Simulation summary

* AgHf2(101) surface (space group I4/mmm, #139), Hf-terminated, with Hf beneath: r2SCAN work function 3.63 eV